DFT results

OH-terminated α-cristobalite SiO₂(101) with 4.9 single Si-OH groups per nm², band of the Hf-Cl stretch of Cl bonded to Hf (mixed with the Hf-O stretch of OH bonded to Hf and Sn; one mode per cell) at the reacting site after the step Sn-O-H* + HfCl4 → Sn-O-HfCl3* + HCl (earlier: SnCl4 binds at O-H and loses Cl as HCl, then H2O replaces the grafted group's Cl with OH, releasing HCl (three times)), cell area 1.6 nm² / DFT (PBEsol) (remark: not checked against measurements; the product may have lower forms; less sure, as it couples to atoms that were held; rough, from few k-points) / total in-plane IR intensity per cell (both components added): 0.4 km/mol